1. rubidium hexafluorozirconate (Cmcm, orthorhombic), element: F, temperature: 800, vacancies: 0: PET-MAD, by classical dynamics (remark: an upper limit, from simulated cells that differ widely) decimal logarithm of the perfect-crystal fluorine-ion conductivity at 800 K (universal-potential molecular dynamics, estimate or upper limit) -0.92 S/cm
2. Na4SnO3 (Cc, monoclinic): r2SCAN+rVV10 ΔH_f -1.56 eV per atom